Compound  Space group  System  Method  Remark  Transition level above valence band (-1/-2) [eV]  Transition level below conduction band (-1/-2) [eV]
4H-SiC  P63mc  Sc on Si's site next to a vacancy of Si, on the quasi-cubic site of Si and the quasi-cubic site of Si, net spin 2 μB at charge -1 and 3 μB at charge -2, in a metastable form at charge -2  HISS  the same atoms are lower as another defect; the spin is unsure; the pair isn't bound at some charges; this method missed its lab check  2.13  1.55